Computed values

crystal  space group  case  method  electron affinity [eV]  lab value
magnesium cadmium oxide MgCd3O4  Amm2  (010) face, 13.0 Å thick  HSE  4.69  -
(100)-oriented GeSi5 surface  Imm2  5.8 Å layer with hydrogen surface passivation  GGA-PBE  3.36  -
(0001)-oriented beta-trisilicon tetranitride surface  -  5.9 Å thick  HSE06@PBE  3.48  Si3N4 (amorphous): electron affinity 2.1 eV
CrTaO4  Pmn21  (100) surface, 9.1 Å film  GGA-PBEsol  4.71  -
magnesium cadmium telluride MgCdTe2  R3m  (11-20) face, 4.6 Å thick  LAK  3.12  -
tungsten molybdenum oxide WMoO6  Pmn21  ultrathin sheet, 2L  GGA-PBE  7.65  -
tin germanide SnGe2  P-3m1  (10-11) face, 3.4 Å layer with hydrogen surface passivation  PBEsol+D3(BJ)  4.06  -
ZrTiO4  P21212  (010) surface, 10.3 Å film  LAK  3.78  -
magnesium cadmium zinc oxide Mg2CdZnO4  P3m1  (11-20) face, 6.6 Å thick  GGA-PBE  3.92  -
(001)-oriented pyrite-type silicon diphosphide surface  Pa-3  11.4 Å thick  MS2  4.96  -
(100)-oriented IrSbTe surface  Pca21  16.0 Å thick  HSE06@PBE  4.45  -
3R-molybdenum(IV) sulfide  -  ultrathin sheet, 1-layer slab  HSE06@PBE  3.87  MoS2 (P63/mmc): electron affinity 4 eV
(100)-oriented Zr2O2STe surface  P21  11.6 Å thick  HSE06@PBE  3.67  -
Zn2STe  P3m1  (11-20) surface, 8.1 Å film  LDA  3.60  -
hafnium zirconate (HfZrO4)  P21  (001) face, 15.6 Å thick  HSE06@PBE  1.29  -
(11-20)-oriented Al2PAs surface  R3m  7.9 Å thick  vdW-DF-cx  4.23  -